Calculated properties

Crystal & Symmetry & Case & Theory & Result \\
\hline
W4Se7Te & P3m1 & neutral tellurium self-interstitial (Te_i), 36-atom simulation cell & PBE+D3(BJ) & maximum host-atom displacement 1.836 Å \\
Si2CN4 & Aea2 & (100) surface, 5.5 Å film & PET-MAD-S 1.6+D3(BJ) (machine-learned potential) & surface formation energy 1.53 J/m2 \\